According to RPBE//rev-vdW-DF2, CH3CCHC(CH3)O(ads) → CH3CCHC(CH2)O(ads) + H(ads) on the Mo(110) surface has an intrinsic activation energy of the surface step, from the adsorbed reactant of 0.69 eV.
According to rev-vdW-DF2, Al–acac bond breaking (Al(acac)I* → AlI* + acac*) on the Al/Ir-terminated IrAl(110) slab (acac: acetylacetonate) (remark: this method missed its lab check; DFT didn't follow the whole path) has an intrinsic activation energy of the surface step, from the adsorbed reactant of 1.41 eV.
At the r2SCAN+rVV10//rev-vdW-DF2 level, SiHI2* -> SiI2* + H* on RhSi(011) with the MnP structure, Si-terminated, in the b < a < c setting (remark: the same calculation in rev-vdW-DF2 missed its lab check) shows an intrinsic activation energy of the surface step, from the adsorbed reactant of 0.40 eV.
At the rev-vdW-DF2 level, the surface reaction SiHF2(a) → SiHF(a) + F(a) on the Si termination of hexagonal MoSi2(10-11) (remark: this method missed its lab check; the surface itself rearranges; a pose with a barely broken bond is lower) shows an intrinsic activation energy of the surface step, from the adsorbed reactant of 0.05 eV.
According to rev-vdW-DF2, the reaction CHC* → CH* + C* on Ru(0001) precovered with 3.9 O per nm² (1.02 nm² cell) (remark: this method missed its lab check on clean surfaces' barriers) has an intrinsic activation energy of the surface step, from the adsorbed reactant of 1.23 eV, a reverse reaction barrier with respect to separately adsorbed products of 0.96 eV and a ΔΔE_TS (covered − clean, each vs. gas phase) of 0.83 eV.
According to RPBE//rev-vdW-DF2, SiF2CH3(ads) → CH3(ads) + SiF2(ads) on C49-TiSi2(021) (Si termination, a < c < b) has an intrinsic activation energy of the surface step, from the adsorbed reactant of 1.26 eV.
According to RPBE//rev-vdW-DF2, the reaction Al(CH3)Cl* → Al(CH3)* + Cl* on Al/Rh-terminated RhAl(110) has an intrinsic activation energy of the surface step, from the adsorbed reactant of 0.14 eV.
According to optB88-vdW//rev-vdW-DF2, CH3NC(CH3)O(ads) → CH3C(O)NCH2(ads) + H(ads) on the Ni(111) surface (remark: the same calculation in rev-vdW-DF2 missed its lab check) has an intrinsic activation energy of the surface step, from the adsorbed reactant of 0.81 eV.
At the optB88-vdW//rev-vdW-DF2 level, the surface reaction CCHCHCC_ads → CCHCHC_ads + C_ads over Ir(211) (remark: the same calculation in rev-vdW-DF2 missed its lab check; the barrier may be too low, as DFT didn't follow the whole path) shows an intrinsic activation energy of the surface step, from the adsorbed reactant of 1.14 eV.
According to r2SCAN+rVV10//rev-vdW-DF2, the splitting of adsorbed Ta(NH2)Cl into adsorbed Ta(NH2) and one chlorine adatom on the nitrogen-terminated (10-11) plane of epsilon-phase TaN (remark: the same calculation in rev-vdW-DF2 missed its lab check) has an intrinsic activation energy of the surface step, from the adsorbed reactant of 0.72 eV.
At the rev-vdW-DF2 level, the reaction CH3CHCH2(a) → CH2CHCH2(a) + H(a) on IrSi(011), Si termination, b < a < c axis convention (remark: this method missed its lab check) shows an intrinsic activation energy of the surface step, from the adsorbed reactant of 0.67 eV and a saddle-point energy with respect to the gaseous reactant of -0.49 eV.
At the rev-vdW-DF2 level, CCCCC* → CCC* + C2* on Si-terminated NiSi2(111) (remark: this method missed its lab check; the surface itself rearranges) shows an intrinsic activation energy of the surface step, from the adsorbed reactant of 1.07 eV.
At the r2SCAN+rVV10//rev-vdW-DF2 level, CH3N(CH2)CH2C(CH2)O(ads) → CH2N(CH2)CH2C(CH2)O(ads) + H(ads) on the Cu(111) surface (remark: the same calculation in rev-vdW-DF2 missed its lab check) shows an intrinsic activation energy of the surface step, from the adsorbed reactant of 1.06 eV.
According to RPBE//rev-vdW-DF2, HCl* dissociation to Cl* and H* on the Al-terminated Al3Ti(110) surface has an intrinsic activation energy of the surface step, from the adsorbed reactant of 0.32 eV and a saddle-point energy with respect to the gaseous reactant of 0.28 eV.
At the RPBE//rev-vdW-DF2 level, the reaction SiH2Cl2* → SiH2Cl* + Cl* on Si-terminated HfSi(210) (axes b < c < a) (remark: it probably has a faster way to split) shows an intrinsic activation energy of the surface step, from the adsorbed reactant of 0.09 eV and a saddle-point energy with respect to the gaseous reactant of -0.56 eV.
At the r2SCAN+rVV10//rev-vdW-DF2 level, the dissociation of adsorbed Co(CO)3(NO) into adsorbed Co(CO)3 and NO on Si-terminated CoSi2(111) with 2.7 preadsorbed O atoms per nm² (periodic surface cell of 1.12 square nanometres) (remark: the same calculation in rev-vdW-DF2 missed its lab check on clean surfaces' barriers; the surface itself rearranges; DFT didn't follow the whole path) shows an intrinsic activation energy of the surface step, from the adsorbed reactant of 0.66 eV, a reverse reaction barrier with respect to separately adsorbed products of 2.91 eV and a saddle-point energy with respect to the gaseous reactant of 0.05 eV.